{"formula": "Sc at the Σ11 (113)[1-10] symmetric tilt grain boundary in fcc Ir", "case": "substituting for Ir 1.3 Å from the boundary plane, one solute atom per 0.86 nm²", "xc": "r²SCAN", "remark": "this method missed its lab check", "segregation energy from a substitutional site in bulk Ir (negative if bound) [eV]": -0.10}
{"formula": "amorphous In-Ga-Zn oxide (In:Ga:Zn = 5:1:6)", "case": "O atom (of a hydroxyl; neighbours Zn at 1.98 Å (which has 3 O), In at 2.21 Å (6 O), In at 2.23 Å (6 O); H at 1.015 Å; 1.01 Å from the defect) at an O vacancy holding two H (charge +2; as one H on metal and a hydroxyl; the missing O was bonded to 1 In, 1 Ga and 1 Zn; nearest metals Zn at 1.7 Å, Ga at 2.0 Å, In at 2.8 Å, Zn at 3.3 Å and Zn at 3.3 Å)", "xc": "HSE06 ΔSCF on r²SCAN geometries", "remark": "a learned potential made the glass; without the cell's charged background, about 0.2 eV higher per unit of positive charge", "core-level O 1s binding-energy shift (relative to its element's mean in the defect-free film) [eV]": 1.47}